niobium dioxide in P21/c; DFT-r2SCAN; minimum Nb–O interatomic distance: 1.97 Å
Zn2Fe3RhO8 in R-3m; r2SCAN+U; minimum Zn–O interatomic distance: 1.95 Å; minimum Fe–O interatomic distance: 2.03 Å; minimum Rh–O interatomic distance: 2.05 Å